First-principles data

## rhombohedral Al4CdSb4S (11-20) surface in R3m, 8.7 Å thin film
PBEsol results
E_vac − E_VBM: 5.06 eV

## La2FePdO6 in R-3, (11-20) surface, 5.6 Å film
HSE06 results
remark: not the ground state
E_vac − E_VBM: 6.05 eV

## Pt3VS2Se6, nanosheet
r2SCAN+rVV10 results
E_vac − E_VBM: 5.50 eV

## trigonal Al4PAs3 (11-20) surface in P3m1, 6.0 Å thin film
r2SCAN+rVV10 results
E_vac − E_VBM: 5.79 eV